Computed values

At the LDA (VWN) level, cubic TaC (under an applied pressure of 8 GPa) shows a mean density of states in a window of roughly ±0.2 eV centred on E_F of 0.304 states/eV per atom and a mean Fermi velocity ⟨v_F⟩ of 9.852 10⁵ m/s. At the DFT-LDA level, Heusler LiIrGa₂ shows a mean density of states in a window of roughly ±0.2 eV centred on E_F of 0.379 states/eV per atom and a mean Fermi velocity ⟨v_F⟩ of 8.292 10⁵ m/s. According to GGA-PBEsol, CsCl-type CoAl has a mean density of states in a window of roughly ±0.2 eV centred on E_F of 0.402 states/eV per atom, a Drude plasma energy ħω_p averaged over directions of 4.035 eV and a direction-averaged ρλ of 16.96 10⁻¹⁶ Ω m². At the GGA-PBE level, Al₃PN₂ (No. 156) shows a mean density of states in a window of roughly ±0.2 eV centred on E_F of 0.110 states/eV per atom. According to DFT-LDA, fluorite-type PtSn2 (Fm-3m) (-3% uniaxial strain along [111]) has a mean density of states in a window of roughly ±0.2 eV centred on E_F of 0.365 states/eV per atom and a mean Fermi velocity ⟨v_F⟩ of 8.423 10⁵ m/s. At the GGA-PBEsol level, CrB-type NbB shows a mean density of states in a window of roughly ±0.2 eV centred on E_F of 0.234 states/eV per atom, a mean Fermi velocity ⟨v_F⟩ of 5.990 10⁵ m/s, a Drude plasma energy ħω_p averaged over directions of 4.918 eV and a direction-averaged ρλ of 13.71 10⁻¹⁶ Ω m². At the GGA-PBE level, B2 RuAl (No. 221) (under an applied pressure of 6 GPa) shows a mean density of states in a window of roughly ±0.2 eV centred on E_F of 0.786 states/eV per atom and a mean Fermi velocity ⟨v_F⟩ of 5.584 10⁵ m/s. According to GGA-PBEsol, CaGe (No. 63) has a mean density of states in a window of roughly ±0.2 eV centred on E_F of 0.439 states/eV per atom and a Drude plasma energy ħω_p averaged over directions of 3.206 eV. According to DFT-LDA, bcc Rb ((001) biaxial strain, ε = +1.6%) has a mean density of states in a window of roughly ±0.2 eV centred on E_F of 0.888 states/eV per atom and a mean Fermi velocity ⟨v_F⟩ of 7.029 10⁵ m/s. According to DFT-LDA, NiCu₂Ag (No. 123) (lattice fixed to that of NiCu₂Zn) has a mean density of states in a window of roughly ±0.2 eV centred on E_F of 0.459 states/eV per atom and a maximum atom-resolved spin moment of 0.000 μB. According to GGA-PBE, NbRe₂ (No. 164) has a mean density of states in a window of roughly ±0.2 eV centred on E_F of 0.795 states/eV per atom. According to DFT-LDA, CaGe₂ (No. 139) has a mean density of states in a window of roughly ±0.2 eV centred on E_F of 0.473 states/eV per atom and a mean Fermi velocity ⟨v_F⟩ of 5.954 10⁵ m/s. According to DFT-LDA, RhAg (No. 156) has a mean density of states in a window of roughly ±0.2 eV centred on E_F of 1.022 states/eV per atom and a mean Fermi velocity ⟨v_F⟩ of 3.491 10⁵ m/s. At the LAK level, VZrTi₂N₂ (No. 38) shows a mean density of states in a window of roughly ±0.2 eV centred on E_F of 0.502 states/eV per atom. At the GGA-PBEsol level, Ti₂AlC MAX phase ((0001) biaxial strain, ε = +3%) shows a mean density of states in a window of roughly ±0.2 eV centred on E_F of 0.328 states/eV per atom, an elastic strain energy of 25.65 meV per atom and an avg. in-plane stress (+ = tension) of 9.575 GPa. According to GGA-PBEsol, NbMoRuC (No. 187) has a mean density of states in a window of roughly ±0.2 eV centred on E_F of 0.588 states/eV per atom, a Voigt–Reuss–Hill shear modulus of 120.0 GPa, an E_VRH of 314.7 GPa, a C11 of 466.5 GPa, a C12 of 162.9 GPa and a C13 of 186.3 GPa. According to GGA-PBE, B2 IrAl (under an applied pressure of 2.5 GPa) (remark: doubtful) has a mean density of states in a window of roughly ±0.2 eV centred on E_F of 0.280 states/eV per atom. According to GGA-PBEsol, rock-salt TiC (Fm-3m) has a mean density of states in a window of roughly ±0.2 eV centred on E_F of 0.150 states/eV per atom, a Drude plasma energy ħω_p averaged over directions of 3.598 eV, a direction-averaged ρλ of 23.34 10⁻¹⁶ Ω m² and a mean Fermi velocity ⟨v_F⟩ of 5.642 10⁵ m/s. At the revPBE level, Ag₂CuIn (No. 187) shows a mean density of states in a window of roughly ±0.2 eV centred on E_F of 0.270 states/eV per atom and a mean Fermi velocity ⟨v_F⟩ of 10.55 10⁵ m/s. According to GGA-PBEsol, C15 HfZn₂ (No. 227) ((001) biaxial strain, ε = +0.8%) has a mean density of states in a window of roughly ±0.2 eV centred on E_F of 1.127 states/eV per atom, a Drude plasma energy ħω_p averaged over directions of 3.920 eV, an intraband plasma frequency ω_p (E ∥ ab) of 4.008 eV, a Drude plasma frequency for light polarized along c of 3.740 eV, a direction-averaged ρλ of 9.347 10⁻¹⁶ Ω m² and an in-plane ρλ product of 8.713 10⁻¹⁶ Ω m². At the r²SCAN level, TiPd2Al (Fm-3m) (on the lattice of ZrPd2Al) shows a mean density of states in a window of roughly ±0.2 eV centred on E_F of 0.853 states/eV per atom and a mean Fermi velocity ⟨v_F⟩ of 3.144 10⁵ m/s. At the revPBE level, hexagonal WC (No. 187) ((101̄0) biaxial strain, ε = +2.25%) shows a mean density of states in a window of roughly ±0.2 eV centred on E_F of 0.132 states/eV per atom, a Drude plasma energy ħω_p averaged over directions of 2.931 eV, a direction-averaged ρλ of 32.41 10⁻¹⁶ Ω m², an elastic strain energy of 27.85 meV per atom and an avg. in-plane stress (+ = tension) of 17.82 GPa. At the DFT-LDA level, NbCo2Al (P4/mmm) shows a mean density of states in a window of roughly ±0.2 eV centred on E_F of 0.695 states/eV per atom and a mean Fermi velocity ⟨v_F⟩ of 3.994 10⁵ m/s. According to SCAN, NbO (No. 221) has a mean density of states in a window of roughly ±0.2 eV centred on E_F of 0.335 states/eV per atom. According to DFT-LDA, Ti₂Fe (No. 140) has a mean density of states in a window of roughly ±0.2 eV centred on E_F of 1.085 states/eV per atom. According to r²SCAN, Ta2Si (I4/mcm) (at 8 GPa) has a mean density of states in a window of roughly ±0.2 eV centred on E_F of 0.489 states/eV per atom, a Drude plasma energy ħω_p averaged over directions of 3.584 eV, an intraband plasma frequency ω_p (E ∥ ab) of 3.264 eV, a Drude plasma frequency for light polarized along c of 4.151 eV, a direction-averaged ρλ of 17.56 10⁻¹⁶ Ω m² and an in-plane ρλ product of 19.18 10⁻¹⁶ Ω m². According to r²SCAN, NbRu₂Al (No. 225) has a mean density of states in a window of roughly ±0.2 eV centred on E_F of 0.050 states/eV per atom. At the WC level, Zr₂RuC (No. 194) shows a mean density of states in a window of roughly ±0.2 eV centred on E_F of 0.678 states/eV per atom. At the GGA-PBEsol level, NbWC (Pmn21) shows a mean density of states in a window of roughly ±0.2 eV centred on E_F of 0.439 states/eV per atom, a Voigt–Reuss–Hill shear modulus of 161.5 GPa, an E_VRH of 411.1 GPa, a Drude plasma energy ħω_p averaged over directions of 5.184 eV, a direction-averaged ρλ of 10.54 10⁻¹⁶ Ω m² and a Poisson's ratio (Voigt–Reuss–Hill average) of 0.273. According to WC, Cu3Au-type Pt₃In has a mean density of states in a window of roughly ±0.2 eV centred on E_F of 0.756 states/eV per atom, a mean Fermi velocity ⟨v_F⟩ of 3.917 10⁵ m/s, a Voigt–Reuss–Hill shear modulus of 70.80 GPa, an E_VRH of 191.7 GPa, a C11 of 283.5 GPa and a C12 of 185.3 GPa. At the GGA-PBEsol level, Ta₃Ni (No. 221) shows a mean density of states in a window of roughly ±0.2 eV centred on E_F of 1.184 states/eV per atom and a mean Fermi velocity ⟨v_F⟩ of 3.559 10⁵ m/s. At the DFT-LDA level, L12 ScAl₃ (No. 221) (-4.5% equibiaxial strain in (110), other strain components zero) shows a mean density of states in a window of roughly ±0.2 eV centred on E_F of 0.290 states/eV per atom, a mean Fermi velocity ⟨v_F⟩ of 7.587 10⁵ m/s, an elastic strain energy of 57.55 meV per atom and an avg. in-plane stress (+ = tension) of -13.88 GPa.